Simulation summary

compound & symmetry & system & theory & result \\
\hline
LaY3Al4O12 & Im-3m & - & PBEsol & heat of formation -3.32 eV/atom \\
InGa$_{3}$Al$_{2}$P$_{6}$ (indium gallium aluminum phosphide) & C2 & - & PBEsol & direction-averaged optical dielectric constant 9.934; isotropically averaged refractive index n(λ → ∞) 3.152 \\
Pb$_{2}$HfTiO$_{6}$ (lead hafnium titanium oxide) & P4mm & neutral Hf self-interstitial, 30-atom simulation cell, with respect to the elemental phases & MACE-MPA-0 (machine-learned potential) & formation energy 1.96 eV \\
SrNi$_{2}$As$_{2}$ (strontium nickel arsenide) & - & (101) slab, thickness t ≈ 8 Å (ordered-cell indices), Ge substitution at the outermost As sites & PBEsol & mean NN distance 2.423 angstrom; height difference Δz between the highest and lowest atoms 6.813 angstrom; substituent–host NN distance in the slab 2.264 angstrom \\